Computed values

Within DFT (r2SCAN), LaAuIn in P-62m, no. 189 is found to have a square root of the c-axis mean-square displacement (MSD) of La at 298 K of 0.094 Å, a √⟨u_⊥c²⟩ of La at 298 K of 0.092 Å, a square root of the c-axis mean-square displacement (MSD) of Au at 298 K of 0.099 Å, a √⟨u_⊥c²⟩ of Au at 298 K of 0.101 Å, a square root of the c-axis mean-square displacement (MSD) of In at 298 K of 0.096 Å and a √⟨u_⊥c²⟩ of In at 298 K of 0.095 Å.